Calculated properties

| Formula | Symmetry | Case | Method | Remark | Result |
|---|---|---|---|---|---|
| HfO2 in the monoclinic P21/c phase | - | on a (101) polar-phase template at +2% epitaxial strain, each phase in its own minimum-energy orientation | GGA-PBEsol | not checked against measurements | shortest cell edge in the pseudocubic setting 4.984 angstrom; intermediate-length cell edge in the pseudocubic setting 5.093 angstrom; max(apc, bpc, cpc) 5.118 angstrom |
| hydrogenated amorphous silicon carbide (SiC:H) with 42% H (modelled as Si40C44H60) | - | reaction Si-CH3 + H2 → Si-H + CH4 of one molecule with one Si-CH3 bond, at one 1.88 Å bond picked as typical, with the attacked Si bonded to 4 C, and the leaving C to 3 H and 1 Si at angles of 106°, 108° and 120° to the bond, with the molecule beside it, before it reacts | r2SCAN+rVV10 | the glass is a bond-switching model | separation between the Si under attack and the departing C 1.88 angstrom; Si(attacked)–H(attacking, from the molecule) distance 4.12 angstrom; H(attacking)–H(transferred) distance 0.75 angstrom; distance of the transferred hydrogen atom from the leaving carbon atom 3.54 angstrom |
| gaseous SiH2(NSi2H6) | - | name: (disilylamido)dihydridosilicon | ωB97M-V//ωB97X-D3(BJ) | - | energy change on structural relaxation of the cation after vertical ionization -1.22 eV; anion relaxation energy (E_relaxed − E_neutral geometry) -0.84 eV |
| quartz (SiO2) | #154 | germanium-boron pair (GeSi–BSi), charge 0, spin 1/2, about C1 symmetry, nucleus: Si with 4 O at 1.61 to 1.62 Å, 3.65 Å from the atom with the most spin | r2SCAN on HSE06 geometries | - | net spin within the atom's Voronoi cell 0.000 electrons |
| CsCl-type YIn | - | cell and coordinates from the r²SCAN meta-GGA | r2SCAN + Boltzmann transport with a constant mean free path | this method missed its lab check | ordinary Hall coefficient for ωcτ ≪ 1 at 295 K (RH < 0 for electrons) -6.12 ×10⁻¹⁰ m³/C |
| monoclinic ZrO2 (P21/c) alloyed with Si at 6.25% of the metal sites | - | -2% biaxial strain relative to the polar phase's (001) plane, lowest-energy orientation for this phase, one Zr30Si2O64 SQS cell | r2SCAN+rVV10 | the monoclinic phase is strongly distorted | effective coordination number of silicon 4.0; average first-shell bond length of Si 1.661 angstrom; effective coordination number of zirconium 6.5; average first-shell bond length of Zr 2.121 angstrom; effective coordination number of oxygen 3.0; average first-shell bond length of O 2.067 angstrom |
| adsorbate-free Ru(0001) | - | surface Ru atom (bonded to 9 Ru, and to F of the adsorbate; level with the adsorbate-free surface's top heavy atom; one of 3 alike) beside intact adsorbed TaF5, adsorbed at a surface density of 0.99 × 10¹⁴ per cm² | PBEsol ΔSCF on r2SCAN+rVV10 geometries | its lab check passed, but had no case like this | Ru 3d5/2 XPS peak position on a Fermi-referenced binding-energy scale calibrated with one measured line 279.83 eV; binding energy offset of the ruthenium 3d5/2 photoemission peak from the substrate's own peak -0.16 eV |
| unimolecular decomposition SeOF2⁻ → F + SeOF⁻ in vacuum | - | - | ωB97M-V//ωB97X-D3(BJ) | not checked against measurements | E_diss at 0 K 3.92 eV |